Q: What does BEEF-vdW give for a sheet of Mo2ReSSe5 (Cm) (2 layers)?
A: The theoretical band gap is 0.00 eV.

Q: What does vdW-DF3-opt2 give for tetragonal In5N2P2Sb (#119) (remark: doubtful: it includes the strain energy of another functional's geometry)?
A: The formation energy is 0.09 eV/atom.